PBE run on ScZn3 (P63/mmc, hexagonal) finished: unit-cell edge length a = 5.910 Å, c = 4.394 Å, density = 6.025 g/cc, mean nearest-neighbour distance = 2.758 Å, shortest interatomic contact = 2.734 Å
PBE run on InAs (Imm2, orthorhombic), neutral As vacancy (V_As), As-rich chemical potentials, 32 atoms per supercell, biaxial ε_∥ = +2.25% in (110) finished: formation energy = 2.38 eV
optB88-vdW run on TiMoS2Se2 (P-6m2, hexagonal), N substituting for S (N_S), 1 out of 8 (remark: doubtful: it includes the strain energy of another functional's geometry) finished: energy of substitution = 1.09 eV
rVV10 run on ScSbGe2Se5 (P3m1, trigonal) (remark: doubtful: the cell and its end members may not have kept one structure) finished: mixing energy relative to Sc2Ge2Se5 and Sb2Ge2Se5 in the P-3m1 structure = -6.765 meV atom⁻¹